| Compound | System | Functional | Remark | Result |
|---|---|---|---|---|
| reaction Cu(vtms)* → Cu* + vtms* on Al-terminated θ-CuAl2(001) | vtms: vinyltrimethylsilane, SiC5H12 | r2SCAN+rVV10//rev-vdW-DF2 | this method puts whole depositions too far uphill; the surface itself rearranges | reaction energy at infinite separation of the adsorbed species -0.37 eV |
| corundum (aluminum oxide) | S_{O}, net spin 1 μB at charge +3 and 0 μB at charge +2, in a metastable form at charge +3 | DD-r2SCAN | one charge is never the lowest (negative U); such values missed their lab check | emission bandwidth at 0 K for electron capture by a center of charge +3 0.85 eV |
| the intermediate in the aqueous cleavage of the Ge-Cl bond of Ge(OH)3-Cl by H2O2 (keeping its O-O bond) | 3 further explicit waters, etchant at 1 mol/L, associative path; at this point: adduct | ωB97M-V/SMD//B3LYP-D4 | - | Wiberg bond index of the Ge–Cl bond to the leaving group 0.56; central Ge atomic charge (IAO) 1.61 e; IAO partial charge of the leaving chlorine atom -0.54 e |
| gas-phase reaction NiCl2(cod) → NiCl2 + cod | cod: 1,5-cyclooctadiene | a collision-limit estimate on r2SCAN-D4//PBE0-D3(BJ) | not checked against measurements; a ground state's spin is unsure | log₁₀ of the upper-bound high-pressure-limit rate coefficient in s⁻¹ at 200 °C 4.1; log₁₀ of the upper-bound high-pressure-limit rate coefficient in s⁻¹ at 300 °C 6.5; log₁₀ of the upper-bound high-pressure-limit rate coefficient in s⁻¹ at 400 °C 8.2 |